Computed values

Within r2SCAN meta-GGA, the (101) facet of orthorhombic W-Mo compound WMo₃ (space group Immm) (Mo termination above Mo and Mo) is found to have a work function Φ of 3.8 eV.
The (001) facet of orthorhombic Ca-Y-Au-Ga compound CaYAu₂Ga₄ (space group Amm2) (Y termination above 2 Ga) was studied in r2SCAN meta-GGA, where its work function Φ equals 3.4 eV.
Within r2SCAN meta-GGA, the (102̄) facet of monoclinic calcium niobium oxide Ca₃NbO₆ (space group P2₁/c) (O termination above Ca) is found to have a work function Φ of 4.5 eV.
Within r2SCAN meta-GGA, the (101) surface of Mn4Co5Ga (space group P4/mmm) (ending in MnCo over MnCo and CoGa) is found to have a work function Φ of 3.9 eV.
The (001) facet of orthorhombic zirconium niobium phosphide ZrNbP (space group Pnma) (Zr termination above P) was studied in r2SCAN meta-GGA, where its work function Φ equals 3.9 eV.
The (001) facet of tetragonal dysprosium osmium silicide DyOs₂Si₂ (space group I4/mmm) (Si termination above 2 Os) was studied in r2SCAN meta-GGA, where its work function Φ equals 5.0 eV.
Within r2SCAN meta-GGA, the (112̄0) facet of hexagonal iron gallium boride Fe₆Ga₂B (space group P6̄2m) (Fe termination above 2 Fe and Ga₂B) is found to have a work function Φ of 4.5 eV.
Within r2SCAN meta-GGA, the (010) facet of orthorhombic La-Co compound LaCo₅ (space group Imma) (Co termination above 2 Co) is found to have a work function Φ of 4.8 eV.
The (100) facet of monoclinic tantalum niobium carbide TaNb₅C₄ (space group C2/m) (Nb₂C termination above TaNbC₂) was studied in r2SCAN meta-GGA, where its work function Φ equals 4.2 eV.
Within r2SCAN+rVV10, the (011̄5) facet of rhombohedral Bi2 Ge3 Te6 (space group R3m) (half a layer of Ge termination above Te, Te, Bi and Ge) is found to have a work function Φ of 4.6 eV.
The (111) surface of CsCl-type LaZn (space group Pm-3m) (ending in Zn over La) was studied in r2SCAN meta-GGA, where its work function Φ equals 3.4 eV.
Within r2SCAN meta-GGA, the (101̄0) facet of hexagonal U-Pd-Sn compound UPdSn (space group P6₃/mmc) (PdSn termination above 2 U) is found to have a work function Φ of 4.6 eV.